{"formula": "KRhSe2", "sg": "R-3m", "xc": "r2SCAN+rVV10", "formation energy [eV/atom]": -0.87}
{"formula": "Al2In4AgLi5Te12", "sg": "C2", "xc": "r2SCAN", "formation energy [eV/atom]": -0.74}
{"formula": "W2MoReC4", "sg": "Amm2", "xc": "r2SCAN", "formation energy [eV/atom]": -0.13}
{"formula": "Fe6TbGe4", "sg": "R-3m", "xc": "r2SCAN", "formation energy [eV/atom]": -0.22}
{"formula": "WTeSe", "sg": "P63mc", "xc": "r2SCAN+rVV10", "formation energy [eV/atom]": -0.32}
{"formula": "Co4Mn2GeSi", "sg": "Amm2", "xc": "r2SCAN", "formation energy [eV/atom]": -0.32}
{"formula": "CdZnGeSiAs4", "sg": "I-4", "xc": "r2SCAN", "formation energy [eV/atom]": -0.21}
{"formula": "zircon-type tantalum borate", "xc": "HSE06", "formation energy [eV/atom]": -2.80}